Simulation summary

tetragonal HfTi2Si2 [P4/mbm, no. 127], neutral missing Ti atom (v_Ti), 30-atom host supercell, chemical potentials taken from the elemental phases by HSE06 hybrid DFT (remark: doubtful: it includes the strain energy of another functional's geometry) => formation energy 3.91 eV